Simulation summary

Crystal  System  Method  Remark  Result
the reaction CH3CHCHC(CH3)O* → CH3CCHC(CH3)O* + H* on Si-terminated CoSi2(111)  -  optB88-vdW//rev-vdW-DF2  the same calculation in rev-vdW-DF2 missed its lab check  activation barrier from the adsorbed reactant 0.54 eV; energy of the transition state relative to the gas-phase reactant -1.06 eV
hydroxylated monoclinic HfO2(-111), with 2.3 terminal OH and 2.3 bridging OH per nm²  C atom (bonded to 3 H and C) of intact adsorbed SiMe3(OEt), coverage 0.76 per nm²  HSE06 ΔSCF on r2SCAN+rVV10 geometries  not checked against measurements  core-level C 1s binding-energy shift (relative to C bonded to 3 H and C in gaseous SiMe3(OEt)) -0.22 eV
hydroxylated rutile SnO2(110), with 4.7 terminal OH and 4.7 bridging OH per nm², after replacing 2.3 OH per nm² by F  surface area of 1.29 nm² per cell  r2SCAN+rVV10  from a provisional projection; sensitive to the slab's thickness  mean F-Sn ICOHP (added F bonded to 1 Sn) -5.21 eV; mean F-Sn bond order ICOBI (added F bonded to 1 Sn) 0.49
(Sc, Cl) co-doped rutile TiO$_2$ with 2 Sc replacing Ti and 2 Cl replacing O in 8 formula units  lowest arrangement found, stress-free, space group Imma, the ideal rutile cell's axes a ≤ b, single domain at 0 K and fixed strain  PBEsol  the same calculation in r2SCAN+rVV10 missed its lab check; its symmetry isn't settled; undoped rutile TiO2 comes out much too soft  permittivity between fields of ±1 MV/cm (along b) 155; polarization induced by 1 MV/cm (along b) 13.64 μC/cm²; energy density stored at 1 MV/cm (along b) 5.24 J/cm³